Simulation summary

## SnAuHf [F$\bar{4}$3m]
r²SCAN, with independent particles results
193 nm k value of the film: 2.10
optical constant n of the film at a wavelength of 193 nm: 1.12
absorber thickness for OD = 3 at λ = 193 nm: 53 nm